DFT results

Formula & Space group & Theory & Result \\
\hline
Ag2 As1 O6 V1 & P$\bar{1}$ & r²SCAN & nearest neighbours (V–O) 1.62 Å; nearest neighbours (As–O) 1.68 Å; nearest neighbours (Ag–O) 2.22 Å \\
Ca1 Ge2 Hf1 O7 & C2 & r²SCAN & nearest neighbours (Ge–O) 1.73 Å; nearest neighbours (Hf–O) 2.05 Å; nearest neighbours (Ca–O) 2.28 Å \\
Zr7P4 & C2/m & r²SCAN & nearest neighbours (Zr–P) 2.59 Å \\
CrI2 & C2/m & r2SCAN+U+rVV10 & nearest neighbours (Cr–I) 2.76 Å \\
Ba3Si4P6 & P21/m & r²SCAN & nearest neighbours (Si–P) 2.24 Å; nearest neighbours (Ba–P) 3.18 Å \\
Na$_2$CrO$_4$ (sodium chromate(VI)) & Cmcm & r²SCAN & nearest neighbours (Cr–O) 1.63 Å; nearest neighbours (Na–O) 2.29 Å \\
Ca2 Fe9 O13 & C2/m & r2SCAN+U & nearest neighbours (Fe–O) 1.91 Å; nearest neighbours (Ca–O) 2.30 Å \\
ordered MgSe$_{0.5}$S$_{0.5}$ & I$\bar{4}$2d & r²SCAN & nearest neighbours (Mg–S) 2.46 Å; nearest neighbours (Mg–Se) 2.57 Å \\